First-principles data

We ran DFT-PBEsol on BaCu2VS4 [I222] and found that its magnetization M is 0.12 μ_B/atom. We ran r2SCAN+rVV10 on Ni4MnGe3 [Im-3m] (remark: not the ground state) and found that its magnetization M is 0.56 μ_B/atom. We ran optB86b-vdW on MnNi5 [Cmmm] (+2.25% shear strain between [100] and [010]) and found that its magnetization M is 1.01 μ_B/atom. When NiCu [Pm-3m] is calculated with DFT (LDA), the magnetization M is 0.04 μ_B/atom. When CmNi2 [Fd-3m] is calculated with DFT (r2SCAN) (remark: not the ground state), the magnetization M is 2.35 μ_B/atom. When VFeO3 (phase not stated) is measured, the saturation moment per atom is 0.03 μB (4.2 K, at 11 kG, weak net moment, vibrating coil magnetometer). When VFeO3 [R3c] is calculated with PBEsol+SOC, the magnetization M is 0.94 μ_B/atom. We ran PBEsol+U on Zr3MnO [Pm-3m] (uniaxial ε_[110] = -3%, ε_⊥ = 0) and found that its magnetization M is 0.73 μ_B/atom. We ran DFT (r2SCAN) on FePSe [Pmn21] and found that its magnetization M is 0.28 μ_B/atom. When NaMoGa2F6 [Fm-3m] is calculated with HISS, the magnetization M is 0.30 μ_B/atom. We ran DFT (r2SCAN) on PtCuNi2 [P4/mmm] and found that its magnetization M is 0.41 μ_B/atom. When ZnCo3N [Pm-3m] is calculated with DFT (LDA), the magnetization M is 0.35 μ_B/atom. We ran hybrid DFT (HSE06) on FePdCu2 [P4mm] (+2% axial strain in the [100] direction) and found that its magnetization M is 0.86 μ_B/atom. When tetragonal MnN (+1.5% axial strain in the [110] direction) is calculated with r2SCAN+rVV10, the magnetization M is 0.00 μ_B/atom. When HgMn3S2Te2 [Cm] is calculated with DFT (r2SCAN), the magnetization M is 0.00 μ_B/atom. We ran hybrid DFT (HSE06) on Sc3CoPt2 [P4/mmm] and found that its magnetization M is 0.14 μ_B/atom. We ran DFT (r2SCAN) on orthorhombic CuGeO3 [Pmma] (-1% uniaxial strain along [010]) (remark: not the ground state) and found that its magnetization M is 0.20 μ_B/atom. We ran hybrid DFT (HSE06) on BaMn2Bi2 [I4/mmm] (pressure: 0.5 GPa) and found that its magnetization M is 0.00 μ_B/atom. When CrC [Fm-3m] is calculated with WC, the magnetization M is 0.65 μ_B/atom. We ran DFT (LDA) on ZnMnSn [P4/nmm] (with the lattice vectors of MgMnSn) and found that its magnetization M is 1.07 μ_B/atom. We ran MS0 on CaMnBr5Cl [P1] and found that its magnetization M is 0.38 μ_B/atom. We ran WC on LiFe2IO6 [R3] and found that its magnetization M is 0.00 μ_B/atom. We ran hybrid DFT (HSE06) on V4TiO8 [C2/m] (remark: not the ground state) and found that its magnetization M is 0.62 μ_B/atom. We ran DFT (r2SCAN) on RbVF3 [Pm-3m] and found that its magnetization M is 0.00 μ_B/atom. We ran optB88-vdW on MnZrO3 [R-3] and found that its magnetization M is 0.00 μ_B/atom. We ran DFT (LDA) on Mg2EuAs2 [P-3m1] ((0001)-plane biaxial strain: -1.5%, cell clamped out of plane) and found that its magnetization M is 1.39 μ_B/atom. When Ba2VO4 [I4/mmm] ((100) biaxial strain, ε = +2%) is calculated with PBEsol+SOC, the magnetization M is 0.11 μ_B/atom. When TaMnIr2 [P4/mmm] is calculated with DFT-PBEsol, the magnetization M is 0.45 μ_B/atom. We ran DFT-PBEsol on Nb5Fe [P4/mmm] ((001) biaxial strain, ε = +0.8%) and found that its magnetization M is 0.08 μ_B/atom. We ran hybrid DFT (HSE06) on CaMg2VO4 [Cmmm] (remark: not the ground state) and found that its magnetization M is 0.38 μ_B/atom. We ran hybrid DFT (HSE06) on BaMn2SbAs [I4mm] (remark: not the ground state; doubtful: it relaxed to a cell whose proportions differ from the given one's by over 8%) and found that its magnetization M is 1.98 μ_B/atom. We ran PBEsol+SOC on Mn2InGa [P4/mmm] and found that its magnetization M is 1.24 μ_B/atom. When NiGa2S4 [C2/m] is calculated with OFR2, the magnetization M is 0.00 μ_B/atom.